ScNb2Si2 (1 0 0) (P4/mbm, tetragonal), t_film = 10.3 Å | r²SCAN+D3(BJ)-ATM | surface energy 2.94 J/m^2
ScMoO2 (11-20) (R-3m, rhombohedral), t_film = 6.0 Å | r²SCAN | ⟨dNN⟩ 2.022 Å | film thickness (nucleus to nucleus) 4.577 Å | minimum nearest-neighbour distance 1.957 Å
ordered Sr0.5Ca2.5Mg2 (P4/mmm, tetragonal) | GGA-PBEsol (remark: without LO-TO splitting) | maximum zone-center phonon frequency (no LO-TO splitting) 202 cm⁻¹
ordered In0.4Al0.6N (C2, monoclinic), Ga replacing Al (site 1 of 2), 1 out of 9 | r²SCAN | lattice parameter along the a axis 10.24 Å | b 4.635 Å | c lattice constant 7.259 Å | average nearest-neighbor distance at the 4-coordinate dopant site 1.958 Å | relative variation of the volume per atom 0.601 %
CoNi2Cu (P4/mmm, tetragonal) | GGA-PBEsol | B0 215 GPa
Mn7CrCo (Fmm2, orthorhombic) | GGA-PBEsol | cell volume per atom 10.4 Å³ per atom
Sc5CoAg4 (1 1 0) (P4/mmm, tetragonal), t_film = 6.9 Å | HSE (remark: doubtful) | total magnetic moment per atom 0.03 μB per atom
Ca12SnSi3O4 (Im-3m, cubic) | MACE-MPA-0 (machine-learned potential) | θD from elastic constants 431.5 K
La2Rh2Zn (0 0 1) (C2/c, monoclinic), t_film = 7.7 Å | r²SCAN | computed bandgap 0.00 eV
Cu2PSe4 (1 0 1) (I-42m, tetragonal), t_film = 14.5 Å | MS-B86bl (remark: doubtful: it includes the strain energy of another functional's geometry) | surface energy 0.12 J/m^2
Mg5ZnO6 (P-3m1) | r²SCAN+D3(BJ)-ATM | computed widest DOS gap near the Fermi level EF 4.351 eV | computed E_LUMO − E_HOMO 4.351 eV
Sc2TiB6 (P6/mmm), (10-10) surface, 9.3 Å film | HSE | electronic DOS in a window of about ±0.2 eV centered on the Fermi energy 0.226 states/eV per atom
Ti2Nb2C3 (P-1, triclinic), neutral Ti-on-Nb antisite defect, 28-atom host supercell | WC | electronic DOS in a window of about ±0.4 eV centered on the Fermi energy 0.403 states/eV per atom
Mn5ZnGa4 (1 0 1) (P4/mmm, tetragonal), t_film = 7.9 Å | HSE03 | total magnetic moment per atom 2.02 μB per atom
Sr2Pd2Bi3 (C2/m), (100) surface, 15.9 Å film | GGA-PBEsol | vacuum work function 3.14 eV
AgCu9 (1 1 0) (Pmmm, orthorhombic), t_film = 6.3 Å | r²SCAN | surface energy 1.42 J/m^2